Calculated properties

compound	system	functional	remark	core-level C 1s binding energy (from the vacuum level of the adsorbate-free surface, calibrated to one measured line) [eV]
amorphous SiO2 surface at a coverage of 4.1 OH per nm²	C atom (in C4H11O2Si; bonded to 3 H and O) of the adsorbed product of the step O-Si(nPr)(OMe)2* + H2O → O-Si(nPr)(OH)(OMe)* + MeOH (earlier: Si(nPr)(OMe)3 binds at O-H and loses OMe as MeOH), coverage 0.69 per nm²	PBEsol ΔSCF on r²SCAN+rVV10 geometries	its lab check passed, but had no case like this; one small patch, and a learned potential made the glass; the surface is metastable, as it has a lower form; the product may have lower forms	291.96